DFT (PBEsol) run on tetragonal AgPt in P4/mmm, superlattice with 1/1 periodicity finished: atomic volume = 15.7 Å^3/atom